| compound | functional | result |
|---|---|---|
| strained Si:Al (N_Al = 4×10¹⁴ cm⁻³, ε = +0.15%) | VASP (PBEsol) | impurity binding energy 43.8 meV; root-mean-square radius √⟨r²⟩ 2.59 nm |
| InP (dopant: Be, doping level: 2×10¹⁴/cm³, strain: +0.5%) | VASP (r²SCAN) | impurity binding energy 35.0 meV; root-mean-square radius √⟨r²⟩ 2.86 nm; temperature of free-carrier freeze-out 55.8 K |
| strained Si:As (N_As = 5.7×10¹⁴ cm⁻³, ε = +0.08%) | VASP (r²SCAN) | impurity binding energy 38.1 meV; root-mean-square radius √⟨r²⟩ 2.83 nm; temperature of free-carrier freeze-out 61.4 K |
| InP containing 1×10¹³ Ge atoms/cm³ and strained by +0.45% | VASP (r²SCAN) | impurity binding energy 97.9 meV; root-mean-square radius √⟨r²⟩ 1.35 nm; temperature of free-carrier freeze-out 99.3 K |
| InP containing 5.5×10¹⁶ cadmium atoms/cm³ at a strain of +0.22% | effective-mass theory with HSE06 parameters and dopant level | impurity binding energy 44.1 meV; root-mean-square radius √⟨r²⟩ 2.44 nm |
| GaP containing 2×10¹⁶ cadmium atoms/cm³ at a strain of +0.6% | VASP (PBEsol) | impurity binding energy 57.5 meV; root-mean-square radius √⟨r²⟩ 2.03 nm |
| GaP with 2×10¹⁶ cm⁻³ Mg at +0.6% strain | VASP (r²SCAN) | impurity binding energy 44.4 meV; root-mean-square radius √⟨r²⟩ 2.50 nm; temperature of free-carrier freeze-out 124 K |
| silicon doped with 1×10¹³ cm⁻³ of antimony at a strain of −0.1% | VASP (r²SCAN) | impurity binding energy 35.9 meV; root-mean-square radius √⟨r²⟩ 3.12 nm; temperature of free-carrier freeze-out 37.9 K |
| GaAs with 1.8×10¹⁴ cm⁻³ Si at +0.3% strain | VASP (PBEsol) | impurity binding energy 22.6 meV; root-mean-square radius √⟨r²⟩ 4.32 nm; temperature of free-carrier freeze-out 41.9 K |
| silicon doped with 3.5×10¹³ cm⁻³ of gallium at a strain of +0.42% | effective-mass theory with HSE06 parameters and dopant level | impurity binding energy 44.6 meV; root-mean-square radius √⟨r²⟩ 2.43 nm |
| GaAs (dopant: Ge, doping level: 1×10¹⁴/cm³, strain: +0.3%) | effective-mass theory with HSE06 parameters and dopant level | impurity binding energy 29.2 meV; root-mean-square radius √⟨r²⟩ 3.41 nm |
| GaAs containing 2×10¹³ Cd atoms/cm³ and strained by +0.315% | VASP (PBEsol) | impurity binding energy 23.1 meV; root-mean-square radius √⟨r²⟩ 4.23 nm; temperature of free-carrier freeze-out 33.6 K |
| SiC containing 1×10¹⁶ phosphorus atoms/cm³ at a strain of +0.6% | VASP (r²SCAN) | impurity binding energy 44.1 meV; root-mean-square radius √⟨r²⟩ 2.96 nm; temperature of free-carrier freeze-out 112 K |